near-interfacial V_O defect containing 2 added H atoms, a-SiO2 on a-InGaZnO4, distance from interface 1 into the amorphous SiO2: 1.6 Å | HSE06 (remark: one site in one model; includes a wider rearrangement of the stack; its depth differs with its charge; not checked against measurements) | energy required to remove 2 H as free atoms, with the charge staying at +2 5.75 eV | E_bind(2 H) referenced to free atoms, positive for binding, at EF = EC of a-InGaZnO4 5.75 eV